| formula | space group | theory | field gradient Vzz (Pd) [×10²¹ V/m²] | field gradient's asymmetry (Pd) | quadrupole coupling size (Pd) [MHz] | highest NQR line (Pd) [MHz] |
|---|---|---|---|---|---|---|
| monoclinic Y₃Pd₂Si₄ | C2/m | DFT-r2SCAN | 10.0 | 0.22 | 160 | 47.6 |